DFT results

With RPBE//r2SCAN+rVV10, we obtain for the reaction O-H* + SiMe3(NHSiMe3) → O-SiMe2(NHSiMe3)* + CH4 (first ligand exchange) on α-cristobalite SiO2(101) with 4.9 single silanols per nm² (1.63 nm² cell) (remark: not checked against measurements) an adsorption energy before reaction (negative if bound) of 0.26 eV, a reaction energy (from the separated reactants to the separated products) of -1.28 eV, a reaction energy (from the separated reactants to the adsorbed products, before desorption) of -1.16 eV and a desorption energy of the gaseous product of -0.12 eV.